## amorphous In-Ga-Zn oxide (In:Ga:Zn = 1:3:2), O atom (neighbours Ga at 1.85 Å (which has 4 O), Zn at 1.93 Å (4 O), In at 2.12 Å (4 O); 2.63 Å from the defect) at an O vacancy (charge +2; the missing O was bonded to 2 Ga; nearest metals Ga at 1.6 Å, Ga at 2.7 Å, Zn at 2.8 Å, Ga at 3.1 Å and In at 3.5 Å)
HSE06 ΔSCF on r2SCAN geometries results
remark: not checked against measurements; a learned potential made the glass; includes a lasting rearrangement of the glass; without the cell's charged background, about 0.2 eV higher per unit of positive charge
XPS chemical shift ΔEb of the O 1s level relative to its mean in the defect-free film: 0.04 eV